DFT results

monoclinic Hf$_2$Mo$_2$C$_3$ (space group C2/m) was studied in PBEsol, where its bulk elastic modulus equals 228 GPa.
Ta5Nb (space group R-3m) was studied in HISS, where its bulk elastic modulus equals 211 GPa.
Within r2SCAN, triclinic Ti$_2$TaSi$_5$Ge (space group P1) is found to have a bulk elastic modulus of 161 GPa.
rhombohedral Pt$_7$Ag$_6$ (space group R$\bar{3}$m) was studied in PBEsol, where its bulk elastic modulus equals 178 GPa.
Within PBEsol, monoclinic BaAgBiTe$_3$ (space group P2$_1$/m) is found to have a bulk elastic modulus of 32 GPa.
hexagonal Au$_3$Cu$_2$Zn$_3$ (space group P$\bar{6}$2m) was studied in PBEsol, where its bulk elastic modulus equals 132 GPa.
tetragonal Cs$_2$AgCuBr$_5$Cl (space group I4mm) was studied in SevenNet-l3i5 (machine-learned potential), where its bulk elastic modulus equals 14 GPa.
IrRh2In4 (space group R-3m) was studied in MACE-MPA-0 (machine-learned potential), where its bulk elastic modulus equals 114 GPa.
tetragonal Zr$_5$MoRh$_4$ (space group P4/mmm) was studied in PBEsol, where its bulk elastic modulus equals 177 GPa.
Co2PtSi2 (space group P4/mbm) was studied in MACE-MPA-0 (machine-learned potential), where its bulk elastic modulus equals 234 GPa.
Within PET-OMAD-S (machine-learned potential), cubic CuZnAs (space group F$\bar{4}$3m) is found to have a bulk elastic modulus of 95 GPa.
antiperovskite Sr3SnO (space group Pm-3m) was studied in r2SCAN, where its bulk elastic modulus equals 49 GPa.
Within HSE06, orthorhombic La$_2$YLuO$_4$Te$_2$ (space group Amm2) is found to have a bulk elastic modulus of 79 GPa.
orthorhombic CdMgZnO$_3$ (space group Cmc2$_1$) was studied in MACE-MPA-0 (machine-learned potential), where its bulk elastic modulus equals 103 GPa.
CaMg5Se6 (space group P31m) was studied in PET-MAD-S 1.6 (machine-learned potential), where its bulk elastic modulus equals 45 GPa.
YMnNiGe2 (space group I-4m2) was studied in SevenNet-0 (machine-learned potential), where its bulk elastic modulus equals 110 GPa.
orthorhombic scandium phosphate (space group Cmcm) was studied in SevenNet-l3i5 (machine-learned potential), where its bulk elastic modulus equals 87 GPa.
tetragonal ordered Ba$_{0.5}$Sr$_{0.5}$Po (space group P4/mmm) was studied in r2SCAN, where its bulk elastic modulus equals 29 GPa.
tetragonal ordered Hg$_{0.75}$Zn$_{0.25}$Te (space group I$\bar{4}$2m) was studied in Stillinger-Weber (force field), where its bulk elastic modulus equals 45 GPa.
cubic Mg$_3$InO (space group Pm$\bar{3}$m) was studied in SevenNet-0 (machine-learned potential), where its bulk elastic modulus equals 48 GPa.
KScTe4 (space group P4/nbm) was studied in PET-OMat-S (machine-learned potential), where its bulk elastic modulus equals 28 GPa.
trigonal CoNi$_4$Cu$_3$ (space group P3m1) was studied in MACE-MPA-0 (machine-learned potential), where its bulk elastic modulus equals 167 GPa.
Within r2SCAN, hexagonal tungsten digermanide (space group P6$_2$22) is found to have a bulk elastic modulus of 189 GPa.
Within PET-OMat-S+D3(BJ) (machine-learned potential), monoclinic KAuBr$_3$ (space group C2/m) is found to have a bulk elastic modulus of 16 GPa.